First-principles data

Formula & Case & Method & Remark & Polarization reversal barrier [meV per formula unit] \\
\hline
HfO$_2$ (polar orthorhombic, No. 29) doped with Sc and W on 6.25% and 3.12% of the cation sites respectively & stress-free, one quasi-random Hf29Sc2WO64 cell, uniform polarization reversal with oxygen crossing the cation planes, through Pbcm & HSE06 on r2SCAN+rVV10 geometries & not checked against measurements & 195.0 \\